Relaxed structures from a DFT study of P on Rh's site at the 1/2⟨110⟩ edge dislocation in Rh (Fm-3m)

They can include metastable forms and reference structures, such as a clean host or a free molecule. Learned potentials proposed many of the starting structures, and made any amorphous part.

The defect in the dipole's cell (PRh743), relaxed in PBEsol with the first 502 atoms held:
744
Lattice="41.6992 0 0 0.0692 26.1953 2.3156 0 0 9.2623" pbc="T T T"
Rh 16.78 1.034 0.742
Rh 14 1.176 0.719
Rh 38.925 1.153 0.724
Rh 0.006 1.285 0.7
Rh 11.214 1.309 0.691
Rh 2.791 1.379 0.671
Rh 5.601 1.407 0.656
Rh 8.422 1.389 0.664
Rh 22.491 7.32 0.716
Rh 25.157 7.276 0.715
Rh 27.825 7.275 0.715
Rh 30.493 7.317 0.715
Rh 19.832 7.403 0.717
Rh 33.156 7.396 0.716
Rh 17.188 7.516 0.725
Rh 35.806 7.503 0.72
Rh 38.43 7.634 0.739
Rh 22.314 0.795 0.788
Rh 19.55 0.901 0.766
Rh 14.578 7.658 0.751
Rh 12.017 7.824 0.811
Rh 41.007 7.792 0.788
Rh 1.848 7.905 0.868
Rh 4.384 7.889 0.949
Rh 9.481 7.899 0.9
Rh 6.939 7.875 0.963
Rh 7.033 3.547 1.344
Rh 12.718 3.399 1.441
Rh 1.308 3.503 1.411
Rh 9.903 3.521 1.391
Rh 4.162 3.551 1.354
Rh 23.738 2.932 1.529
Rh 26.478 2.904 1.532
Rh 29.216 2.93 1.529
Rh 20.998 3.008 1.517
Rh 31.953 3.004 1.519
Rh 18.252 3.119 1.499
Rh 34.696 3.109 1.502
Rh 37.447 3.234 1.481
Rh 15.493 3.253 1.474
Rh 40.213 3.371 1.452
Rh 21.224 9.548 1.485
Rh 23.859 9.484 1.477
Rh 18.597 9.649 1.496
Rh 15.987 9.783 1.515
Rh 37.022 9.764 1.509
Rh 13.395 9.936 1.548
Rh 39.62 9.91 1.537
Rh 18.775 16.253 1.508
Rh 16.181 16.405 1.539
Rh 0.509 10.043 1.577
Rh 3.093 10.103 1.615
Rh 5.663 10.103 1.632
Rh 8.229 10.099 1.623
Rh 10.809 10.058 1.59
Rh 13.569 16.535 1.557
Rh 0.388 16.619 1.567
Rh 10.941 16.633 1.568
Rh 3.026 16.684 1.574
Rh 5.665 16.708 1.577
Rh 8.304 16.691 1.575
Rh 5.607 5.671 1.94
Rh 2.731 5.662 2.002
Rh 8.459 5.662 1.965
Rh 11.401 5.601 2.108
Rh 16.992 5.339 2.244
Rh 35.967 5.327 2.25
Rh 14.24 5.472 2.208
Rh 38.702 5.452 2.223
Rh 41.498 5.583 2.156
Rh 7.062 25.436 2.25
Rh 22.426 5.138 2.272
Rh 25.132 5.09 2.277
Rh 27.836 5.09 2.277
Rh 30.541 5.136 2.273
Rh 19.714 5.225 2.262
Rh 33.25 5.219 2.264
Rh 19.958 11.789 2.258
Rh 17.351 11.916 2.278
Rh 14.754 12.065 2.305
Rh 12.157 12.201 2.336
Rh 40.862 12.181 2.328
Rh 17.592 18.531 2.305
Rh 14.976 18.669 2.328
Rh 1.667 18.846 2.336
Rh 12.33 18.779 2.334
Rh 4.334 18.893 2.336
Rh 7.002 18.897 2.336
Rh 9.669 18.858 2.336
Rh 18.145 25.012 2.33
Rh 15.367 25.154 2.306
Rh 12.598 25.284 2.283
Rh 40.458 25.262 2.287
Rh 1.52 25.368 2.266
Rh 4.286 25.429 2.251
Rh 9.834 25.385 2.261
Rh 1.765 12.274 2.36
Rh 4.365 12.309 2.383
Rh 6.959 12.308 2.386
Rh 9.555 12.281 2.368
Rh 20.931 24.876 2.357
Rh 15.391 1.105 3.046
Rh 37.538 1.086 3.05
Rh 12.607 1.247 3.021
Rh 40.314 1.221 3.028
Rh 1.398 1.339 3
Rh 4.191 1.401 2.976
Rh 7.014 1.404 2.972
Rh 9.82 1.358 2.991
Rh 23.824 7.293 3.031
Rh 26.491 7.27 3.03
Rh 29.16 7.291 3.031
Rh 21.16 7.357 3.032
Rh 31.826 7.352 3.031
Rh 34.484 7.447 3.033
Rh 18.507 7.456 3.035
Rh 15.878 7.583 3.05
Rh 37.122 7.566 3.042
Rh 20.932 0.843 3.093
Rh 23.698 0.76 3.112
Rh 18.166 0.966 3.069
Rh 13.291 7.742 3.093
Rh 39.725 7.71 3.074
Rh 0.58 7.864 3.14
Rh 18.713 14.05 3.051
Rh 16.117 14.2 3.079
Rh 13.514 14.338 3.102
Rh 0.423 14.427 3.116
Rh 10.9 14.44 3.12
Rh 3.044 14.491 3.131
Rh 5.663 14.512 3.139
Rh 8.281 14.496 3.134
Rh 16.527 20.783 3.133
Rh 13.798 20.905 3.111
Rh 0.26 20.987 3.099
Rh 11.084 21.003 3.098
Rh 2.967 21.057 3.092
Rh 5.671 21.086 3.089
Rh 8.376 21.067 3.091
Rh 3.115 7.908 3.229
Rh 10.748 7.88 3.169
Rh 19.302 20.645 3.183
Rh 5.66 7.875 3.282
Rh 8.213 7.888 3.255
Rh 2.727 3.541 3.696
Rh 5.598 3.55 3.658
Rh 8.47 3.543 3.677
Rh 11.318 3.47 3.736
Rh 25.108 2.911 3.847
Rh 27.847 2.91 3.847
Rh 22.369 2.965 3.84
Rh 30.584 2.962 3.841
Rh 19.627 3.06 3.824
Rh 33.324 3.054 3.827
Rh 16.875 3.184 3.803
Rh 36.07 3.17 3.808
Rh 14.108 3.325 3.774
Rh 38.828 3.302 3.783
Rh 41.604 3.441 3.75
Rh 22.541 9.511 3.796
Rh 19.909 9.594 3.805
Rh 17.29 9.713 3.82
Rh 38.323 9.835 3.837
Rh 14.689 9.859 3.846
Rh 17.48 16.331 3.841
Rh 1.567 23.199 3.843
Rh 9.782 23.215 3.841
Rh 4.304 23.256 3.836
Rh 7.043 23.263 3.835
Rh 12.102 10.006 3.884
Rh 40.914 9.983 3.872
Rh 1.802 10.084 3.913
Rh 4.38 10.106 3.942
Rh 6.945 10.101 3.946
Rh 9.517 10.087 3.924
Rh 14.877 16.474 3.865
Rh 12.256 16.589 3.879
Rh 1.706 16.656 3.886
Rh 4.346 16.701 3.892
Rh 6.985 16.704 3.892
Rh 9.623 16.667 3.887
Rh 18.038 22.864 3.904
Rh 15.274 23.003 3.876
Rh 12.524 23.124 3.856
Rh 40.526 23.104 3.858
Rh 9.921 5.642 4.338
Rh 4.181 5.672 4.271
Rh 7.027 5.668 4.258
Rh 1.252 5.631 4.398
Rh 15.623 5.404 4.545
Rh 12.839 5.542 4.488
Rh 40.089 5.519 4.515
Rh 23.779 5.109 4.591
Rh 26.484 5.084 4.593
Rh 29.188 5.107 4.591
Rh 21.071 5.178 4.583
Rh 31.895 5.173 4.585
Rh 18.355 5.279 4.57
Rh 34.607 5.27 4.573
Rh 37.33 5.388 4.554
Rh 21.266 11.741 4.565
Rh 18.653 11.848 4.583
Rh 16.052 11.989 4.606
Rh 13.456 12.138 4.636
Rh 39.562 12.115 4.629
Rh 18.882 18.449 4.597
Rh 16.289 18.604 4.635
Rh 13.655 18.728 4.648
Rh 16.755 25.083 4.633
Rh 13.981 25.221 4.61
Rh 39.076 25.2 4.614
Rh 0.14 25.319 4.592
Rh 11.216 25.34 4.587
Rh 2.901 25.405 4.573
Rh 5.673 25.44 4.565
Rh 8.449 25.417 4.569
Rh 0.464 12.235 4.659
Rh 10.856 12.248 4.668
Rh 3.066 12.298 4.689
Rh 5.662 12.311 4.703
Rh 8.256 12.3 4.695
Rh 0.334 18.808 4.651
Rh 11.001 18.823 4.651
Rh 3 18.874 4.652
Rh 5.669 18.9 4.652
Rh 8.336 18.883 4.652
Rh 19.538 24.941 4.658
Rh 0.006 1.285 5.331
Rh 11.214 1.309 5.322
Rh 2.791 1.379 5.302
Rh 5.601 1.407 5.287
Rh 8.422 1.389 5.295
Rh 22.491 7.32 5.347
Rh 25.157 7.276 5.346
Rh 27.825 7.275 5.346
Rh 30.493 7.317 5.347
Rh 19.832 7.403 5.348
Rh 33.156 7.396 5.347
Rh 20.012 13.984 5.35
Rh 22.314 0.795 5.419
Rh 19.55 0.901 5.397
Rh 16.78 1.034 5.373
Rh 14 1.176 5.35
Rh 38.925 1.153 5.355
Rh 17.188 7.516 5.356
Rh 35.806 7.503 5.351
Rh 38.43 7.634 5.37
Rh 14.578 7.658 5.382
Rh 12.017 7.824 5.443
Rh 41.007 7.792 5.419
Rh 17.415 14.124 5.381
Rh 14.817 14.272 5.407
Rh 12.208 14.394 5.427
Rh 40.813 14.378 5.423
Rh 1.733 14.465 5.44
Rh 9.59 14.474 5.443
Rh 15.16 20.847 5.436
Rh 1.614 21.026 5.41
Rh 9.729 21.04 5.409
Rh 12.44 20.958 5.419
Rh 4.32 21.077 5.406
Rh 7.023 21.083 5.405
Rh 1.848 7.905 5.5
Rh 9.481 7.899 5.531
Rh 4.354 14.506 5.452
Rh 6.972 14.509 5.454
Rh 17.906 20.715 5.468
Rh 4.384 7.889 5.58
Rh 6.939 7.875 5.594
Rh 1.308 3.503 6.042
Rh 7.033 3.547 5.975
Rh 9.903 3.521 6.022
Rh 4.162 3.551 5.985
Rh 20.998 3.008 6.148
Rh 18.252 3.119 6.13
Rh 34.696 3.109 6.133
Rh 37.447 3.234 6.112
Rh 15.493 3.252 6.105
Rh 12.718 3.399 6.072
Rh 40.213 3.371 6.083
Rh 21.224 9.548 6.116
Rh 23.859 9.484 6.108
Rh 18.597 9.649 6.127
Rh 15.987 9.783 6.147
Rh 37.022 9.764 6.14
Rh 18.775 16.253 6.139
Rh 5.673 23.266 6.15
Rh 23.738 2.932 6.16
Rh 26.478 2.904 6.163
Rh 29.216 2.93 6.161
Rh 31.953 3.004 6.15
Rh 13.395 9.936 6.179
Rh 39.62 9.91 6.169
Rh 0.509 10.043 6.208
Rh 3.093 10.103 6.246
Rh 10.809 10.058 6.221
Rh 16.181 16.405 6.17
Rh 13.569 16.535 6.188
Rh 0.388 16.619 6.198
Rh 10.941 16.633 6.199
Rh 3.026 16.684 6.205
Rh 5.665 16.708 6.208
Rh 8.304 16.691 6.206
Rh 19.427 22.79 6.237
Rh 16.654 22.935 6.205
Rh 13.897 23.066 6.181
Rh 0.198 23.155 6.166
Rh 2.935 23.233 6.154
Rh 8.413 23.245 6.153
Rh 11.152 23.174 6.163
Rh 5.663 10.103 6.263
Rh 8.229 10.099 6.254
Rh 2.731 5.662 6.633
Rh 5.607 5.671 6.571
Rh 8.459 5.662 6.597
Rh 11.401 5.601 6.739
Rh 14.24 5.472 6.839
Rh 41.498 5.583 6.787
Rh 22.426 5.138 6.903
Rh 25.132 5.09 6.908
Rh 27.836 5.09 6.908
Rh 30.541 5.136 6.904
Rh 19.714 5.225 6.893
Rh 33.25 5.219 6.895
Rh 16.992 5.339 6.875
Rh 35.967 5.327 6.881
Rh 38.702 5.452 6.854
Rh 19.958 11.789 6.889
Rh 17.351 11.916 6.909
Rh 14.754 12.065 6.936
Rh 17.592 18.531 6.936
Rh 15.367 25.154 6.937
Rh 12.598 25.284 6.914
Rh 40.458 25.262 6.919
Rh 1.52 25.368 6.897
Rh 4.286 25.429 6.883
Rh 7.062 25.436 6.881
Rh 9.834 25.385 6.892
Rh 12.157 12.201 6.967
Rh 40.862 12.181 6.959
Rh 1.765 12.274 6.991
Rh 4.365 12.309 7.014
Rh 6.959 12.308 7.017
Rh 9.555 12.281 6.999
Rh 14.976 18.669 6.959
Rh 1.667 18.846 6.967
Rh 12.33 18.779 6.965
Rh 4.334 18.893 6.967
Rh 7.002 18.897 6.967
Rh 9.669 18.858 6.967
Rh 20.931 24.876 6.988
Rh 18.145 25.012 6.961
Rh 1.398 1.339 7.631
Rh 4.191 1.401 7.607
Rh 7.014 1.404 7.603
Rh 9.82 1.358 7.622
Rh 20.932 0.843 7.724
Rh 23.698 0.76 7.743
Rh 18.166 0.966 7.7
Rh 15.391 1.105 7.677
Rh 37.538 1.086 7.681
Rh 12.607 1.247 7.652
Rh 40.314 1.221 7.659
Rh 23.824 7.293 7.662
Rh 26.491 7.27 7.661
Rh 29.16 7.291 7.662
Rh 21.16 7.357 7.663
Rh 31.826 7.352 7.662
Rh 34.484 7.447 7.663
Rh 18.507 7.456 7.666
Rh 15.878 7.583 7.681
Rh 37.122 7.566 7.673
Rh 13.291 7.742 7.723
Rh 39.725 7.71 7.705
Rh 18.713 14.05 7.682
Rh 16.117 14.2 7.711
Rh 13.514 14.338 7.733
Rh 0.423 14.427 7.747
Rh 13.798 20.905 7.742
Rh 0.26 20.987 7.73
Rh 11.084 21.003 7.729
Rh 2.967 21.057 7.723
Rh 5.671 21.086 7.721
Rh 8.376 21.067 7.722
Rh 0.58 7.864 7.771
Rh 10.748 7.88 7.8
Rh 10.9 14.44 7.751
Rh 3.044 14.491 7.762
Rh 5.663 14.512 7.77
Rh 8.281 14.496 7.765
Rh 19.302 20.645 7.814
Rh 16.527 20.783 7.764
Rh 3.115 7.909 7.86
Rh 5.66 7.875 7.913
Rh 8.213 7.888 7.885
Rh 2.727 3.541 8.327
Rh 5.598 3.55 8.288
Rh 8.47 3.543 8.308
Rh 16.874 3.183 8.434
Rh 36.07 3.17 8.439
Rh 14.108 3.325 8.405
Rh 38.828 3.302 8.414
Rh 41.604 3.441 8.381
Rh 11.318 3.469 8.366
Rh 22.541 9.511 8.427
Rh 19.909 9.594 8.436
Rh 25.108 2.911 8.478
Rh 27.847 2.91 8.478
Rh 22.369 2.965 8.471
Rh 30.584 2.962 8.472
Rh 19.627 3.06 8.455
Rh 33.324 3.054 8.457
Rh 17.29 9.713 8.451
Rh 38.323 9.835 8.468
Rh 14.689 9.859 8.477
Rh 12.102 10.006 8.515
Rh 40.914 9.983 8.503
Rh 1.802 10.084 8.544
Rh 17.48 16.331 8.471
Rh 14.877 16.474 8.496
Rh 12.256 16.589 8.51
Rh 1.706 16.656 8.517
Rh 4.346 16.701 8.523
Rh 6.985 16.704 8.523
Rh 9.623 16.667 8.518
Rh 18.038 22.864 8.535
Rh 15.274 23.003 8.507
Rh 12.524 23.124 8.487
Rh 40.526 23.104 8.489
Rh 1.567 23.199 8.474
Rh 9.782 23.215 8.472
Rh 4.304 23.256 8.467
Rh 7.043 23.263 8.466
Rh 4.38 10.106 8.573
Rh 6.945 10.101 8.577
Rh 9.517 10.087 8.555
Rh 4.181 5.672 8.902
Rh 7.027 5.668 8.889
Rh 1.251 5.631 9.029
Rh 9.921 5.642 8.969
Rh 12.839 5.542 9.119
Rh 40.089 5.519 9.145
Rh 23.779 5.109 9.221
Rh 26.484 5.084 9.224
Rh 29.188 5.107 9.222
Rh 21.071 5.178 9.214
Rh 31.895 5.173 9.216
Rh 18.355 5.279 9.201
Rh 34.607 5.27 9.204
Rh 15.623 5.404 9.176
Rh 37.33 5.388 9.185
Rh 21.266 11.741 9.196
Rh 18.653 11.848 9.214
Rh 16.052 11.989 9.237
Rh 18.882 18.449 9.228
Rh 13.981 25.221 9.241
Rh 39.076 25.2 9.245
Rh 0.14 25.319 9.223
Rh 11.216 25.34 9.218
Rh 2.901 25.405 9.204
Rh 5.673 25.44 9.196
Rh 8.449 25.417 9.2
Rh 13.456 12.138 9.266
Rh 39.562 12.115 9.259
Rh 0.464 12.235 9.29
Rh 10.856 12.248 9.299
Rh 3.066 12.298 9.32
Rh 5.662 12.311 9.334
Rh 8.256 12.3 9.326
Rh 16.289 18.604 9.266
Rh 13.655 18.728 9.279
Rh 0.334 18.808 9.282
Rh 11.001 18.823 9.282
Rh 3 18.874 9.282
Rh 5.669 18.9 9.283
Rh 8.336 18.883 9.282
Rh 19.538 24.941 9.289
Rh 16.755 25.083 9.264
Rh 20.012 13.984 9.981
Rh 17.415 14.124 10.012
Rh 14.817 14.272 10.038
Rh 1.614 21.026 10.041
Rh 9.729 21.04 10.04
Rh 12.44 20.958 10.05
Rh 4.32 21.078 10.036
Rh 7.023 21.083 10.036
Rh 12.208 14.394 10.057
Rh 40.813 14.378 10.054
Rh 1.733 14.465 10.071
Rh 4.354 14.506 10.083
Rh 6.972 14.509 10.085
Rh 9.59 14.474 10.074
Rh 17.906 20.715 10.099
Rh 15.16 20.847 10.066
Rh 16.654 22.935 10.836
Rh 13.897 23.066 10.812
Rh 0.198 23.155 10.796
Rh 2.935 23.233 10.785
Rh 8.413 23.245 10.784
Rh 11.152 23.174 10.794
Rh 5.673 23.266 10.781
Rh 19.427 22.79 10.867
Rh 36.154 1.02 0.745
Rh 25.087 0.736 0.797
Rh 27.865 0.734 0.796
Rh 30.628 0.788 0.785
Rh 33.385 0.891 0.764
Rh 23.952 16.078 1.426
Rh 29.11 16.104 1.445
Rh 26.499 9.464 1.474
Rh 29.138 9.481 1.477
Rh 31.776 9.538 1.485
Rh 34.408 9.637 1.493
Rh 21.366 16.126 1.464
Rh 31.656 16.087 1.497
Rh 34.232 16.26 1.53
Rh 36.835 16.394 1.552
Rh 39.452 16.52 1.563
Rh 25.262 18.3 2.068
Rh 27.879 18.325 2.051
P 30.286 18.39 2.086
Rh 22.577 11.706 2.241
Rh 25.196 11.668 2.23
Rh 27.814 11.663 2.23
Rh 30.434 11.697 2.244
Rh 22.713 18.275 2.152
Rh 20.167 18.367 2.246
Rh 33.054 11.773 2.263
Rh 35.664 11.899 2.28
Rh 38.263 12.044 2.302
Rh 32.696 18.384 2.317
Rh 35.389 18.524 2.332
Rh 38.033 18.653 2.34
Rh 40.694 18.763 2.338
Rh 34.922 25.003 2.329
Rh 37.693 25.136 2.308
Rh 23.721 24.788 2.38
Rh 26.542 24.761 2.387
Rh 29.356 24.774 2.377
Rh 32.134 24.862 2.35
Rh 21.314 13.934 3.017
Rh 23.918 13.879 2.989
Rh 26.514 13.868 2.978
Rh 29.107 13.869 2.994
Rh 31.707 13.911 3.029
Rh 26.477 0.727 3.113
Rh 29.248 0.753 3.109
Rh 32.007 0.837 3.089
Rh 34.765 0.95 3.068
Rh 34.307 14.038 3.057
Rh 36.903 14.185 3.084
Rh 39.507 14.32 3.101
Rh 36.519 20.766 3.132
Rh 39.243 20.886 3.112
Rh 33.781 20.631 3.172
Rh 30.889 20.389 3.265
Rh 22.194 20.537 3.31
Rh 25.105 20.504 3.405
Rh 27.915 20.524 3.406
Rh 25.243 16.079 3.73
Rh 27.815 16.071 3.741
Rh 25.179 9.469 3.79
Rh 27.818 9.466 3.79
Rh 30.458 9.504 3.796
Rh 33.094 9.583 3.805
Rh 35.718 9.697 3.816
Rh 22.661 16.09 3.758
Rh 30.385 16.069 3.782
Rh 20.072 16.182 3.801
Rh 32.961 16.154 3.826
Rh 35.542 16.323 3.853
Rh 38.146 16.459 3.874
Rh 40.769 16.573 3.881
Rh 20.824 22.719 3.938
Rh 32.23 22.689 3.925
Rh 35.019 22.852 3.902
Rh 37.78 22.986 3.878
Rh 23.66 22.632 3.989
Rh 26.519 22.631 4.016
Rh 29.432 22.595 3.971
Rh 29.152 18.31 4.309
Rh 23.979 18.279 4.419
Rh 26.551 18.304 4.369
Rh 23.886 11.68 4.549
Rh 26.504 11.66 4.542
Rh 29.122 11.672 4.55
Rh 21.437 18.302 4.518
Rh 31.745 11.724 4.57
Rh 34.361 11.833 4.586
Rh 36.964 11.972 4.606
Rh 31.641 18.225 4.646
Rh 34.143 18.446 4.628
Rh 36.308 25.068 4.634
Rh 36.737 18.589 4.657
Rh 39.375 18.711 4.655
Rh 22.324 24.824 4.685
Rh 25.123 24.772 4.704
Rh 27.954 24.758 4.698
Rh 30.745 24.81 4.678
Rh 33.523 24.925 4.65
Rh 22.615 13.897 5.316
Rh 25.213 13.866 5.295
Rh 27.806 13.862 5.298
Rh 30.405 13.878 5.329
Rh 25.086 0.738 5.429
Rh 27.862 0.735 5.428
Rh 30.628 0.788 5.417
Rh 33.387 0.893 5.396
Rh 36.152 1.018 5.375
Rh 33.007 13.966 5.362
Rh 35.604 14.114 5.388
Rh 38.204 14.255 5.409
Rh 37.888 20.83 5.437
Rh 40.604 20.94 5.42
Rh 20.727 20.582 5.549
Rh 32.349 20.564 5.523
Rh 35.154 20.702 5.465
Rh 23.664 20.511 5.691
Rh 26.518 20.507 5.719
Rh 29.398 20.494 5.693
Rh 26.516 16.071 6.045
Rh 26.498 9.462 6.104
Rh 29.138 9.481 6.108
Rh 31.777 9.538 6.117
Rh 34.408 9.637 6.125
Rh 21.363 16.124 6.095
Rh 23.947 16.074 6.056
Rh 29.08 16.069 6.066
Rh 31.664 16.091 6.135
Rh 34.246 16.247 6.161
Rh 36.84 16.393 6.185
Rh 39.455 16.519 6.194
Rh 33.634 22.781 6.227
Rh 36.402 22.921 6.204
Rh 39.155 23.047 6.183
Rh 25.093 22.626 6.327
Rh 27.975 22.614 6.316
Rh 30.836 22.646 6.264
Rh 22.234 22.661 6.279
Rh 25.24 18.296 6.694
Rh 27.797 18.305 6.664
Rh 30.328 18.244 6.812
Rh 22.699 18.271 6.784
Rh 22.576 11.705 6.872
Rh 25.193 11.663 6.859
Rh 27.811 11.661 6.86
Rh 30.433 11.697 6.872
Rh 33.054 11.775 6.893
Rh 35.661 11.904 6.913
Rh 38.262 12.045 6.933
Rh 20.161 18.365 6.876
Rh 32.852 18.367 6.937
Rh 37.694 25.136 6.939
Rh 35.427 18.522 6.969
Rh 38.051 18.653 6.97
Rh 40.702 18.763 6.97
Rh 23.72 24.789 7.012
Rh 26.541 24.76 7.019
Rh 29.353 24.776 7.008
Rh 32.138 24.868 6.979
Rh 34.919 25 6.959
Rh 21.313 13.933 7.648
Rh 23.914 13.875 7.62
Rh 26.506 13.858 7.608
Rh 29.101 13.862 7.627
Rh 26.476 0.729 7.745
Rh 29.247 0.754 7.739
Rh 32.007 0.837 7.722
Rh 34.769 0.955 7.702
Rh 31.707 13.914 7.667
Rh 34.304 14.045 7.693
Rh 36.902 14.188 7.715
Rh 39.507 14.321 7.733
Rh 39.247 20.887 7.745
Rh 33.772 20.639 7.804
Rh 36.526 20.769 7.765
Rh 22.2 20.537 7.944
Rh 30.915 20.527 7.898
Rh 25.106 20.504 8.033
Rh 27.947 20.499 8.024
Rh 25.18 9.472 8.422
Rh 27.817 9.467 8.421
Rh 30.457 9.505 8.427
Rh 33.094 9.584 8.436
Rh 35.717 9.7 8.448
Rh 27.783 16.048 8.367
Rh 22.655 16.089 8.39
Rh 25.227 16.07 8.364
Rh 30.362 16.061 8.402
Rh 20.069 16.18 8.433
Rh 32.944 16.179 8.466
Rh 35.531 16.326 8.495
Rh 38.141 16.46 8.506
Rh 40.767 16.574 8.513
Rh 35.02 22.855 8.532
Rh 37.78 22.986 8.509
Rh 23.662 22.632 8.623
Rh 26.536 22.622 8.646
Rh 29.418 22.611 8.608
Rh 20.824 22.718 8.569
Rh 32.24 22.716 8.565
Rh 29.012 18.233 8.98
Rh 26.507 18.3 8.995
Rh 23.962 18.28 9.05
Rh 23.887 11.683 9.181
Rh 26.506 11.666 9.176
Rh 29.123 11.672 9.181
Rh 31.742 11.723 9.201
Rh 34.356 11.844 9.22
Rh 36.962 11.975 9.238
Rh 21.428 18.301 9.15
Rh 31.501 18.299 9.254
Rh 34.091 18.453 9.27
Rh 36.72 18.591 9.285
Rh 39.367 18.711 9.286
Rh 22.324 24.824 9.316
Rh 25.127 24.77 9.334
Rh 27.955 24.761 9.33
Rh 30.747 24.81 9.312
Rh 33.531 24.934 9.286
Rh 36.308 25.07 9.265
Rh 22.616 13.899 9.948
Rh 25.216 13.872 9.929
Rh 27.808 13.865 9.934
Rh 30.402 13.888 9.961
Rh 33.006 13.97 9.991
Rh 35.603 14.116 10.021
Rh 38.203 14.256 10.04
Rh 32.402 20.582 10.134
Rh 35.154 20.701 10.095
Rh 37.886 20.829 10.069
Rh 40.604 20.939 10.052
Rh 20.726 20.583 10.179
Rh 29.403 20.444 10.298
Rh 23.672 20.513 10.325
Rh 26.524 20.507 10.346
Rh 26.528 16.085 10.68
Rh 36.401 22.922 10.836
Rh 39.154 23.047 10.814
Rh 30.826 22.629 10.9
Rh 22.233 22.66 10.909
Rh 33.632 22.787 10.869
Rh 25.098 22.626 10.955
Rh 27.985 22.613 10.954
